LaBi2O4Cl [P4/mmm] / MACE-MPA-0 (machine-learned potential) / V/N: 18.5 Å³ per atom
AgLaTe2 (silver lanthanum telluride) [R-3m] / DFT-PBE / V/N: 31.7 Å³ per atom